DFT results

OH/H-terminated Ge(100)-(2×1) (one of each per dimer, all OH on the same side of the dimer row), C atom (in C6H18HfN3; bonded to 3 H and N; one of 6 alike) of the adsorbed product of the step O-H* + Hf(NMe2)4 → O-Hf(NMe2)3* + HNMe2, coverage 0.78 per nm² / r2SCAN ΔSCF on r2SCAN+rVV10 geometries (remark: its lab check passed, but had no case like this; the product may have lower forms) / binding energy E_b of the carbon 1s level with respect to the vacuum level of the surface without adsorbates (calibrated to one measured line) 290.27 eV
pristine Co(0001), C atom (in C6H5S; bonded to 2 C and S, and to Co of the surface) of reacted PhSH (split into C6H5S (on Co) and H (on Co)), coverage 1.19 per nm² / PBEsol ΔSCF on r2SCAN+rVV10 geometries (remark: its lab check passed, but had no case like this; other products may be lower) / C 1s core-level binding energy relative to E_F (calibrated against one experimental peak) 284.74 eV
Ru(0001), with a quarter layer of O in hcp hollows (2×2), C atom (in C9H9O3Ru; bonded to 3 C and Ru; one of 2 alike) of the adsorbed product of the step Ru(dmbd)(CO)3 → C9H9O3Ru* + H* (Ru(dmbd)(CO)3 dissociates at a C-H bond of one of the diene's methyls; dmbd = 2,3-dimethylbutadiene), coverage 0.99 per nm² / PBEsol ΔSCF on r2SCAN+rVV10 geometries (remark: its lab check passed, but had no case like this; the product may have lower forms) / C 1s core-level binding energy relative to E_F (calibrated against one experimental peak) 284.80 eV
gaseous tetrakis(diethylamido)hafnium (Hf(NEt2)4), C atom (bonded to 2 H, N and C; one of 8 alike), isolated molecule / r2SCAN ΔSCF on r2SCAN+rVV10 geometries (remark: its lab check passed, but lacked some of these elements) / binding energy E_b of the carbon 1s level with respect to the vacuum level on a scale anchored to one measured peak 290.60 eV / C 1s XPS peak shift in binding energy, referenced to C with 4 bonded H neighbours in CH4 vapour -0.24 eV / initial-state component of the C 1s binding energy shift with respect to C coordinated by 4 H atoms in gaseous CH4 1.03 eV / final-state term of ΔBE(C 1s) vs. gas-phase CH4 (reference C bonded to 4 H) -1.27 eV
pristine Ir(111), C atom (bonded to H, 2 C and Co; one of 5 alike) of intact adsorbed CoCp(CO)2, coverage 0.98 per nm² / PBEsol ΔSCF on r2SCAN+rVV10 geometries (remark: its lab check passed, but had no case like this; partly dissociated, with a bond stretched by over 18%; at best metastable, as a reacted form is lower) / C 1s core-level binding energy relative to E_F (calibrated against one experimental peak) 284.43 eV
bare W(110), C atom (in C6H17N3Si; bonded to 2 H and N, and to 3 W of the surface) of reacted SiH(NMe2)3 (split into C6H18N3Si (on W) and H (on W)), coverage 0.88 per nm² / RPBE ΔSCF on r2SCAN+rVV10 geometries (remark: its lab check passed, but had no case like this; other products may be lower) / C 1s core-level binding energy relative to E_F (calibrated against one experimental peak) 285.42 eV
pristine Rh(111), C atom (bonded to H and 2 C, and to 3 Rh of the surface) of intact adsorbed MgCp2, coverage 1.01 per nm² / RPBE ΔSCF on r2SCAN+rVV10 geometries (remark: its lab check passed, but had no case like this; partly dissociated, with a bond stretched by over 18%; at best metastable, as a reacted form is lower) / C 1s core-level binding energy relative to E_F (calibrated against one experimental peak) 284.47 eV
amorphous SiO2 surface with OH at an areal density of 4.1 nm⁻², C atom (in C3H10N, which has no bond to the surface; bonded to 3 H and C) of reacted HNEtMe (turned into C3H10N (with H from the slab, with no bond to the surface)), coverage 0.69 per nm² / HSE06 ΔSCF on r2SCAN+rVV10 geometries (remark: its lab check passed, but had no case like this; one small patch, and a learned potential made the glass; the surface is metastable, as it has a lower form; other products may be lower) / binding energy E_b of the carbon 1s level with respect to the vacuum level of the surface without adsorbates (calibrated to one measured line) 290.93 eV